the reaction HCOOH* + O* → HCOO* + OH* on Mo(110) was studied in rev-vdW-DF2, where its O-H bond length in the transition state (breaking bond) equals 1.27 Å, its forming H-O bond distance at the TS equals 1.19 Å, its ν$_{imag}$ of the transition state (magnitude, slab frozen) equals 1024 cm^-1, its net QTAIM charge on the adsorbate in the transition state equals -1.93 e and its ΔZPE‡ (forward) equals -0.12 eV.
H$_{2}$O* → OH* + H* on ethylbenzene-precovered Ru(0001) (1.3 molecules/nm²) (1.59 nm² cell, PhEt: ethylbenzene) was studied in rev-vdW-DF2, where its O-H bond length in the transition state (breaking bond) equals 1.42 Å, its ν$_{imag}$ of the transition state (magnitude, slab frozen) equals 1147 cm^-1, its net QTAIM charge on the adsorbate in the transition state equals -0.40 e and its ΔZPE‡ (forward) equals -0.20 eV.
OH(ads) → H(ads) + O(ads) on Ir(111) with 5.8 O atoms per nm² preadsorbed (lateral cell area: 1.03 nm²) was studied in rev-vdW-DF2 (remark: the barrier may be too high, as the path starts above the reactants' lowest state), where its O-H bond length in the transition state (breaking bond) equals 1.49 Å, its ν$_{imag}$ of the transition state (magnitude, slab frozen) equals 1135 cm^-1, its net QTAIM charge on the adsorbate in the transition state equals -0.54 e and its ΔZPE‡ (forward) equals -0.16 eV.
the reaction COOH* → CO2* + H* on Cu(111) was studied in rev-vdW-DF2, where its O-H bond length in the transition state (breaking bond) equals 1.46 Å, its ν$_{imag}$ of the transition state (magnitude, slab frozen) equals 1432 cm^-1, its net QTAIM charge on the adsorbate in the transition state equals -0.54 e and its ΔZPE‡ (forward) equals -0.23 eV.
the reaction WO(OH)Cl2* → WO2Cl2* + H* on W(110) was studied in rev-vdW-DF2, where its O-H bond length in the transition state (breaking bond) equals 1.23 Å, its ν$_{imag}$ of the transition state (magnitude, slab frozen) equals 1369 cm^-1, its net QTAIM charge on the adsorbate in the transition state equals -1.57 e and its ΔZPE‡ (forward) equals -0.16 eV.